Task: estimate the DFT (r2SCAN) result for the iron interstitial (Feᵢ) in indium mononitride (InN) (charge state +2, 4 unpaired electrons).
Answer: interatomic separation r(Fe-N) for the 3 N atoms closest to Fe 1.96 Å, k_stretch(Fe–N) for the 3 nearest N atoms 7.4 eV/Å², interatomic separation r(Fe-In) for the 3 In atoms closest to Fe 2.61 Å, k_stretch(Fe–In) for the 3 nearest In atoms 5.8 eV/Å², 4th to 6th shortest Fe–In interatomic distance 2.83 Å and k_stretch(Fe–In) for the 4th–6th nearest In 2.7 eV/Å²